compound & case & theory & remark & result \\
\hline
wurtzite Al0.75Sc0.25N with Ga on 16.7% of the cation sites & (0001) film at -1% biaxial strain, one quasi-random Al28Sc12Ga8N48 cell, lowest unconstrained path found for polarization reversal in 48 formula units & r2SCAN+rVV10 & not checked against measurements & switching barrier 88.7 meV per formula unit \\
polar orthorhombic (Pca21) ZrO2 & (111) film at -1% biaxial strain, uniform polarization reversal through the tetragonal structure & DFT-PBEsol & not checked against measurements & switching barrier 40.4 meV per formula unit; spontaneous polarization (half the charge switched along c) 56.7 μC/cm² \\
polar orthorhombic (Pca21) HfO2 with Nd on 6.25% of the cation sites and compensating vacancies on 1.56% of the O sites & stress-free, one quasi-random Hf30Nd2O63 cell, lowest unconstrained path found for polarization reversal in 32 formula units & r2SCAN+rVV10 & not checked against measurements & switching barrier 46.5 meV per formula unit \\
polar orthorhombic (Pca21) ZrO2 with Y on 12.5% of the cation sites and Ta on 12.5% of the cation sites & stress-free, one quasi-random Zr24Y4Ta4O64 cell, uniform polarization reversal through the tetragonal structure & r2SCAN+rVV10 & not checked against measurements & switching barrier 30.6 meV per formula unit; energy of the reversed state relative to the start, with the dopants left in place -1.6 meV per formula unit; spontaneous polarization (half the charge switched along c) 52.2 μC/cm² \\
Pca2₁ Hf0.75Zr0.25O2 & stress-free, one quasi-random Hf24Zr8O64 cell, uniform polarization reversal with the polar and spacer layers swapping roles & DFT (LDA) & not checked against measurements; another path to the same state is lower & switching barrier 138.9 meV per formula unit \\
Zn/Zr co-substituted wurtzite AlN with cation-site fractions of 8.33% Zn and 8.33% Zr & stress-free, one quasi-random Al40Zn4Zr4N48 cell, lowest unconstrained path found for polarization reversal in 48 formula units & DFT (r2SCAN) & not checked against measurements & switching barrier 82.8 meV per formula unit \\
polar orthorhombic (Pca21) HfO2 with Ba on 3.12% of the cation sites and compensating vacancies on 1.56% of the O sites & (001) film at -2% biaxial strain, one quasi-random Hf31BaO63 cell, uniform polarization reversal through the tetragonal structure & DFT (LDA) & not checked against measurements; the tetragonal structure is distorted & switching barrier 90.8 meV per formula unit; energy of the reversed state relative to the start, with the dopants left in place 57.1 meV per formula unit; spontaneous polarization (half the charge switched along c) 55.5 μC/cm² \\
polar orthorhombic (Pca21) Hf0.25Zr0.75O2 with Ce on 6.25% of the cation sites & stress-free, one quasi-random Zr23Hf7Ce2O64 cell, uniform polarization reversal with oxygen crossing the cation planes, through Pbcm & HSE06 on r2SCAN+rVV10 geometries & not checked against measurements & switching barrier 169.7 meV per formula unit \\